{"formula": "CeNiGa6", "sg": "P4/mmm", "xc": "DFT-r2SCAN", "density [g/cm³]": 7.24, "energy above competing phases [meV/atom]": -18, "cohesive energy [eV/atom]": 3.69, "states at Fermi level [per eV per atom]": 0.37}